rhodium (211) substrate carrying an adsorbed layer of atomic fluorine, slab cell with a surface area of 1.07 nm²; r2SCAN+rVV10//rev-vdW-DF2 (remark: lies above a mixture of thinner and denser layers in rev-vdW-DF2; the slab's lower magnetic state isn't used); mean formation energy per adsorbate (11.2 per nm², against F2(g)) -2.78 eV
monoclinic HfO2(001) slab supported on non-crystalline SiO2, Hf atom (bonded to 6 O at 1.94 to 2.20 Å; 2.1 Å from the defect's centre; 1.2 Å into the monoclinic HfO2 from the interface) at an O vacancy with added 2 H (charge +4; 1.6 Å into the monoclinic HfO2 from the interface) in a stack; PBEsol ΔSCF on HSE06 geometries (remark: atoms' shifts narrowly missed their lab check; one small model of the interface; the passivant doesn't stay bonded at the defect; a final state kept from drawing electrons into an empty level; the frozen core made Hf's shifts 21% too large in test molecules); core-level Hf 4f binding-energy shift (relative to the same atom without the defect) 1.49 eV; initial-state part of the Hf 4f shift (relative to the same atom without the defect) 1.51 eV; final-state (screening) part of the Hf 4f shift (relative to the same atom without the defect) -0.02 eV